Calculated properties

molybdenum thermal ALD on the Mo(111) surface by alternating MoO2I2 and Al(CH3)3 pulses, doses: 10 Pa for 2 s then 100 Pa for 10 s, with 5 s purges | a mean-field microkinetic model on r²SCAN+rVV10//rev-vdW-DF2 (worse than guessing on published processes) (remark: this model missed its lab check; a real surface may go on oxidising; saturation is unsure, as dense layers rebuild the surface; no growth of Mo, with solid Al2O3 favoured; that may be false, as this functional puts deposition too far uphill; the precursor alone deposits more if its residues can form a compound) | net areal density of Mo atoms added per cycle at 300 °C: 0.00 atoms/nm² | net areal density of Mo atoms added per cycle at 400 °C: 0.00 atoms/nm²
Mo(CO)6/(CH3)2NNH2 thermal ALD of Mo2N on Mo/N-terminated β-Mo2N(001), doses: 10 Pa for 2 s then 100 Pa for 10 s, with 5 s purges | a mean-field microkinetic model on optB88-vdW//rev-vdW-DF2 (worse than guessing on published processes) (remark: this model missed its lab check; the model lacks some of a nitride's states, so a lack of growth may be false; growth from the precursor alone may be false; the model has no sink for the precursor's carbon, so any that stays limits growth; saturation is unsure, as dense layers rebuild the surface; no growth of Mo2N, with solid C favoured; that may be false, as this functional puts deposition too far uphill; the precursor alone deposits more if its residues can form a compound) | net areal density of Mo atoms added per cycle at 200 °C: 0.00 atoms/nm² | net areal density of N atoms added per cycle at 200 °C: 0.00 atoms/nm² | net areal density of Mo atoms added per cycle at 400 °C: 0.00 atoms/nm² | net areal density of N atoms added per cycle at 400 °C: 0.00 atoms/nm²
thermal ALD of Mo5Si3 on its own Si-terminated (110) surface, MoH2Cp2 then Si2H6, doses: 10 Pa for 2 s then 100 Pa for 10 s, with 5 s purges | a mean-field microkinetic model on RPBE//rev-vdW-DF2 (worse than guessing on published processes) (remark: this model missed its lab check; the model has no sink for the precursor's carbon, so any that stays limits growth; no growth of Mo5Si3, with solid SiC favoured; that may be false, as this functional puts deposition too far uphill) | net areal density of Mo atoms added per cycle at 100 °C: 0.00 atoms/nm² | net areal density of Si atoms added per cycle at 100 °C: 0.00 atoms/nm² | net areal density of Mo atoms added per cycle at 200 °C: 0.00 atoms/nm² | net areal density of Si atoms added per cycle at 200 °C: 0.00 atoms/nm²